wurtzite AlN, molybdenum atom occupying an aluminum lattice site, charge state +1, 2 unpaired electrons, free-carrier scattering neglected, defect concentration 1 × 10²⁰ cm⁻³ by HSE06 (partly with r2SCAN force constants) + T-matrix and Boltzmann transport (remark: the same calculation in r2SCAN missed its lab check on dopants that give free carriers; leaves out scattering by the defect's spin or reorientation) => average defect scattering rate of 2 THz phonons from mass contrast alone 0.98 ns⁻¹, average defect scattering rate of 3 THz phonons from mass contrast alone 7.6 ns⁻¹, average defect scattering rate of 4 THz phonons from mass contrast alone 51 ns⁻¹, average defect scattering rate of 6 THz phonons from mass contrast alone 190 ns⁻¹, average defect scattering rate of 8 THz phonons from mass contrast alone 60 ns⁻¹, average defect scattering rate of 12 THz phonons from mass contrast alone 64 ns⁻¹
wurtzite BeO, fluorine atom occupying an oxygen lattice site, +1 charge state, 1 × 10²⁰ defects per cm³, excluding phonon scattering by free carriers by PBEsol (partly with r2SCAN force constants) + T-matrix and Boltzmann transport (remark: the same calculation in r2SCAN missed its lab check on dopants that give free carriers) => average defect scattering rate of 3 THz phonons from mass contrast alone 0.0059 ns⁻¹, average defect scattering rate of 4 THz phonons from mass contrast alone 0.019 ns⁻¹, average defect scattering rate of 6 THz phonons from mass contrast alone 0.11 ns⁻¹, average defect scattering rate of 8 THz phonons from mass contrast alone 0.47 ns⁻¹, average defect scattering rate of 12 THz phonons from mass contrast alone 3.1 ns⁻¹, average defect scattering rate of 16 THz phonons from mass contrast alone 3.7 ns⁻¹
cubic AlP, fluorine atom occupying a phosphorus lattice site, zero net charge, vacancy-interstitial-type complex with fluorine off-center, concentration 1x10^20 cm^-3 by PBEsol (partly with r2SCAN force constants) + T-matrix and Boltzmann transport (remark: the same calculation in r2SCAN missed its lab check) => average defect scattering rate of 1 THz phonons from mass contrast alone 0.0081 ns⁻¹, average defect scattering rate of 1.5 THz phonons from mass contrast alone 0.044 ns⁻¹, average defect scattering rate of 2 THz phonons from mass contrast alone 0.16 ns⁻¹, average defect scattering rate of 3 THz phonons from mass contrast alone 1.4 ns⁻¹, average defect scattering rate of 4 THz phonons from mass contrast alone 6.5 ns⁻¹, average defect scattering rate of 6 THz phonons from mass contrast alone 12 ns⁻¹
α-Ga2O3 [R-3c], Sb on Ga's site, charge +2, no free-carrier scattering, 1e20 defects/cm³ by PBEsol (partly with r2SCAN force constants) + T-matrix and Boltzmann transport (remark: the same calculation in r2SCAN missed its lab check on dopants that give free carriers) => average defect scattering rate of 1.5 THz phonons from mass contrast alone 0.19 ns⁻¹, average defect scattering rate of 2 THz phonons from mass contrast alone 0.79 ns⁻¹, average defect scattering rate of 3 THz phonons from mass contrast alone 12 ns⁻¹, average defect scattering rate of 4 THz phonons from mass contrast alone 31 ns⁻¹, average defect scattering rate of 6 THz phonons from mass contrast alone 24 ns⁻¹, average defect scattering rate of 8 THz phonons from mass contrast alone 21 ns⁻¹
4H-SiC [P63mc], Co on Si's site, 4H polytype, hexagonal (h) Si site, charge -2, 3 unpaired electrons, no free-carrier scattering, 1e20 defects/cm³ by HSE06 (partly with r2SCAN force constants) + T-matrix and Boltzmann transport (remark: the same calculation in r2SCAN missed its lab check on dopants that give free carriers; leaves out scattering by the defect's spin or reorientation; from a small supercell, whose images affect the defect strongly) => average defect scattering rate of 2 THz phonons from mass contrast alone 0.094 ns⁻¹, average defect scattering rate of 3 THz phonons from mass contrast alone 0.56 ns⁻¹, average defect scattering rate of 4 THz phonons from mass contrast alone 2.3 ns⁻¹, average defect scattering rate of 6 THz phonons from mass contrast alone 30 ns⁻¹, average defect scattering rate of 8 THz phonons from mass contrast alone 110 ns⁻¹, average defect scattering rate of 12 THz phonons from mass contrast alone 49 ns⁻¹
diamond cubic Si, manganese on a lattice site, neutral charge state, spin moment 3 μB, defect density 1×10²⁰ cm⁻³ by HSE06 (partly with r2SCAN force constants) + T-matrix and Boltzmann transport (remark: the same calculation in r2SCAN missed its lab check; leaves out scattering by the defect's spin or reorientation; rough, as its electronic state depends on the k-points) => average defect scattering rate of 1 THz phonons from mass contrast alone 0.025 ns⁻¹, average defect scattering rate of 1.5 THz phonons from mass contrast alone 0.14 ns⁻¹, average defect scattering rate of 2 THz phonons from mass contrast alone 0.56 ns⁻¹, average defect scattering rate of 3 THz phonons from mass contrast alone 7.3 ns⁻¹, average defect scattering rate of 4 THz phonons from mass contrast alone 39 ns⁻¹, average defect scattering rate of 6 THz phonons from mass contrast alone 23 ns⁻¹
cubic diamond (C), titanium on a lattice site, uncharged defects, concentration 1×10^20 cm^-3 by PBEsol (partly with r2SCAN force constants) + T-matrix and Boltzmann transport (remark: the same calculation in r2SCAN missed its lab check; from a small supercell, whose images affect the defect strongly) => average defect scattering rate of 4 THz phonons from mass contrast alone 0.49 ns⁻¹, average defect scattering rate of 6 THz phonons from mass contrast alone 3.4 ns⁻¹, average defect scattering rate of 8 THz phonons from mass contrast alone 19 ns⁻¹, average defect scattering rate of 12 THz phonons from mass contrast alone 310 ns⁻¹, average defect scattering rate of 16 THz phonons from mass contrast alone 94 ns⁻¹, average defect scattering rate of 24 THz phonons from mass contrast alone 74 ns⁻¹
wurtzite InN [#186], antimony atom occupying an indium lattice site, +2 charge state, 1 × 10²⁰ defects per cm³, excluding phonon scattering by free carriers by r2SCAN + T-matrix and Boltzmann transport (remark: this method missed its lab check on dopants that give free carriers) => average defect scattering rate of 0.5 THz phonons from mass contrast alone 7.5e-05 ns⁻¹, average defect scattering rate of 1 THz phonons from mass contrast alone 0.0013 ns⁻¹, average defect scattering rate of 1.5 THz phonons from mass contrast alone 0.0073 ns⁻¹, average defect scattering rate of 2 THz phonons from mass contrast alone 0.030 ns⁻¹, average defect scattering rate of 3 THz phonons from mass contrast alone 0.32 ns⁻¹, average defect scattering rate of 4 THz phonons from mass contrast alone 0.36 ns⁻¹
ZnInGaO4 [#160], erbium atom occupying a gallium lattice site, ordered structure, neutral charge state, defect concentration 1×10²⁰ cm⁻³ by HSE06 (partly with r2SCAN force constants) + T-matrix and Boltzmann transport (remark: the same calculation in r2SCAN missed its lab check; the real, disordered material conducts heat much less well) => average defect scattering rate of 0.5 THz phonons from mass contrast alone 0.011 ns⁻¹, average defect scattering rate of 1 THz phonons from mass contrast alone 0.18 ns⁻¹, average defect scattering rate of 1.5 THz phonons from mass contrast alone 1.1 ns⁻¹, average defect scattering rate of 2 THz phonons from mass contrast alone 4.4 ns⁻¹, average defect scattering rate of 3 THz phonons from mass contrast alone 9.0 ns⁻¹, average defect scattering rate of 4 THz phonons from mass contrast alone 46 ns⁻¹
rutile SnO2 [#136], vanadium atom occupying a tin lattice site, +1 charge state, 1 × 10²⁰ defects per cm³, excluding phonon scattering by free carriers by PBEsol (partly with r2SCAN force constants) + T-matrix and Boltzmann transport (remark: the same calculation in r2SCAN missed its lab check on dopants that give free carriers; the change in the bonds probably reaches beyond the atoms calculated) => average defect scattering rate of 1.5 THz phonons from mass contrast alone 0.29 ns⁻¹, average defect scattering rate of 2 THz phonons from mass contrast alone 1.0 ns⁻¹, average defect scattering rate of 3 THz phonons from mass contrast alone 7.5 ns⁻¹, average defect scattering rate of 4 THz phonons from mass contrast alone 29 ns⁻¹, average defect scattering rate of 6 THz phonons from mass contrast alone 34 ns⁻¹, average defect scattering rate of 8 THz phonons from mass contrast alone 60 ns⁻¹
BN [#216], sulfur atom occupying a nitrogen lattice site, +1 charge state, 1 × 10²⁰ defects per cm³, excluding phonon scattering by free carriers by HSE06 (partly with r2SCAN force constants) + T-matrix and Boltzmann transport (remark: the same calculation in r2SCAN missed its lab check on dopants that give free carriers) => average defect scattering rate of 3 THz phonons from mass contrast alone 0.046 ns⁻¹, average defect scattering rate of 4 THz phonons from mass contrast alone 0.16 ns⁻¹, average defect scattering rate of 6 THz phonons from mass contrast alone 0.98 ns⁻¹, average defect scattering rate of 8 THz phonons from mass contrast alone 4.2 ns⁻¹, average defect scattering rate of 12 THz phonons from mass contrast alone 56 ns⁻¹, average defect scattering rate of 16 THz phonons from mass contrast alone 78 ns⁻¹
wurtzite ZnO [#186], iron atom occupying a zinc lattice site, charge state +1, 5 unpaired electrons, free-carrier scattering neglected, defect concentration 1 × 10²⁰ cm⁻³ by PBEsol (partly with r2SCAN force constants) + T-matrix and Boltzmann transport (remark: the same calculation in r2SCAN missed its lab check on dopants that give free carriers; leaves out scattering by the defect's spin or reorientation) => average defect scattering rate of 1.5 THz phonons from mass contrast alone 0.022 ns⁻¹, average defect scattering rate of 2 THz phonons from mass contrast alone 0.079 ns⁻¹, average defect scattering rate of 3 THz phonons from mass contrast alone 1.1 ns⁻¹, average defect scattering rate of 4 THz phonons from mass contrast alone 2.0 ns⁻¹